DFT results

Q: What does r²SCAN give for lead magnoniobate [#8]?
A: The average atomic basin volume of lead from Bader analysis is 20.4 Å^3, the average atomic basin volume of magnesium from Bader analysis is 4.7 Å^3, the average atomic basin volume of niobium from Bader analysis is 9.1 Å^3 and the average atomic basin volume of oxygen from Bader analysis is 13.2 Å^3.

Task: estimate the r²SCAN+U+rVV10 result for Cu2PuCl6 [#14].
Answer: average atomic basin volume of copper from Bader analysis 14.4 Å^3, average atomic basin volume of plutonium from Bader analysis 18.1 Å^3 and average atomic basin volume of chlorine from Bader analysis 28.1 Å^3

Q: What does r²SCAN give for SrIr3Si2 [Imma]?
A: The average atomic basin volume of strontium from Bader analysis is 16.4 Å^3, the average atomic basin volume of iridium from Bader analysis is 21.2 Å^3 and the average atomic basin volume of silicon from Bader analysis is 9.9 Å^3.

Task: estimate the r²SCAN result for Pd5SnSe [P4/mmm].
Answer: average atomic basin volume of palladium from Bader analysis 16.8 Å^3, average atomic basin volume of tin from Bader analysis 15.7 Å^3 and average atomic basin volume of selenium from Bader analysis 17.0 Å^3

Q: What does r²SCAN give for FeCoAl2 [Pmma]?
A: The average atomic basin volume of iron from Bader analysis is 17.7 Å^3, the average atomic basin volume of cobalt from Bader analysis is 18.1 Å^3 and the average atomic basin volume of aluminum from Bader analysis is 5.7 Å^3.

Task: estimate the r²SCAN result for YMn2C2 [#70].
Answer: average atomic basin volume of yttrium from Bader analysis 14.0 Å^3, average atomic basin volume of manganese from Bader analysis 10.2 Å^3 and average atomic basin volume of carbon from Bader analysis 12.6 Å^3

Q: What does r²SCAN give for Sr4Sb2O9 [#14]?
A: The average atomic basin volume of strontium from Bader analysis is 16.3 Å^3, the average atomic basin volume of antimony from Bader analysis is 9.3 Å^3 and the average atomic basin volume of oxygen from Bader analysis is 14.6 Å^3.

Task: estimate the r²SCAN result for Zr5Ge2Te [I4/mcm].
Answer: average atomic basin volume of zirconium from Bader analysis 17.6 Å^3, average atomic basin volume of germanium from Bader analysis 22.9 Å^3 and average atomic basin volume of tellurium from Bader analysis 30.3 Å^3

Task: estimate the r²SCAN+rVV10 result for C16H14ClNO3S [#1].
Answer: average atomic basin volume of carbon from Bader analysis 9.4 Å^3, average atomic basin volume of hydrogen from Bader analysis 6.2 Å^3, average atomic basin volume of oxygen from Bader analysis 13.6 Å^3, average atomic basin volume of nitrogen from Bader analysis 15.7 Å^3, average atomic basin volume of sulfur from Bader analysis 26.5 Å^3 and average atomic basin volume of chlorine from Bader analysis 31.8 Å^3

Q: What does r²SCAN give for FrNa3Li12Ge4O16 [#87]?
A: The average atomic basin volume of francium from Bader analysis is 31.3 Å^3, the average atomic basin volume of sodium from Bader analysis is 8.8 Å^3, the average atomic basin volume of lithium from Bader analysis is 3.1 Å^3, the average atomic basin volume of germanium from Bader analysis is 8.1 Å^3 and the average atomic basin volume of oxygen from Bader analysis is 17.4 Å^3.

Task: estimate the r²SCAN result for LaRh2Bi2 [#11].
Answer: average atomic basin volume of lanthanum from Bader analysis 23.8 Å^3, average atomic basin volume of rhodium from Bader analysis 21.9 Å^3 and average atomic basin volume of bismuth from Bader analysis 25.5 Å^3

Task: estimate the r²SCAN+rVV10 result for BaGdCuTe3 [#63].
Answer: average atomic basin volume of barium from Bader analysis 28.1 Å^3, average atomic basin volume of gadolinium from Bader analysis 18.3 Å^3, average atomic basin volume of copper from Bader analysis 16.4 Å^3 and average atomic basin volume of tellurium from Bader analysis 41.4 Å^3

Task: estimate the r²SCAN result for La8AuGe5 [#82].
Answer: average atomic basin volume of lanthanum from Bader analysis 25.0 Å^3, average atomic basin volume of gold from Bader analysis 36.2 Å^3 and average atomic basin volume of germanium from Bader analysis 35.3 Å^3

Task: estimate the r²SCAN result for NaGe(CO3)(PO4) [#11].
Answer: average atomic basin volume of sodium from Bader analysis 9.8 Å^3, average atomic basin volume of germanium from Bader analysis 6.0 Å^3, average atomic basin volume of carbon from Bader analysis 3.2 Å^3, average atomic basin volume of phosphorus from Bader analysis 2.7 Å^3 and average atomic basin volume of oxygen from Bader analysis 15.6 Å^3

Task: estimate the r²SCAN result for LaPdGa4 [#63].
Answer: average atomic basin volume of lanthanum from Bader analysis 21.8 Å^3, average atomic basin volume of palladium from Bader analysis 20.2 Å^3 and average atomic basin volume of gallium from Bader analysis 18.5 Å^3

Q: What does r²SCAN give for BaNiGe3 [Cmcm]?
A: The average atomic basin volume of barium from Bader analysis is 24.1 Å^3, the average atomic basin volume of nickel from Bader analysis is 15.7 Å^3 and the average atomic basin volume of germanium from Bader analysis is 20.9 Å^3.